{"compound": "α-cristobalite SiO2(101) with 4.9 Q3 silanols per nm²", "system": "etch step (*CH2)2(*O)SiF + HF(g) + NH3(g) → (*CH2)(*O)SiF2 + *CH3 + NH3(g) (HF breaking the Si-C back bond, with NH3 as the proton's relay; CH2 in place of two of the site's O neighbours), 1.63 nm² cell", "method": "rev-vdW-DF2//r2SCAN+rVV10", "remark": "not checked against measurements; a proton is already shared or passed in the adsorbed state", "joint adsorption energy of both molecules prior to reaction, with negative values for bound states [eV]": -1.55}